Q: What does DFT-r2SCAN give for rhombohedral CdAl4As4Se [R3m] (at a temperature of 300 K)?
A: The median speed (heat carriers along the best direction) is 1.9 km/s and the median lifetime (heat carriers along the best direction) is 34 ps.

Task: estimate the r²SCAN+rVV10 and r²SCAN result for tetragonal Ba2Ca2BiSbSe [I4mm].
Answer: elastic constant (C11) 87.7 GPa, elastic constant (C12) 10.2 GPa, elastic constant (C13) 10.4 GPa, elastic constant (C33) 82.0 GPa, elastic constant (C44) 13.6 GPa and elastic constant (C66) 20.7 GPa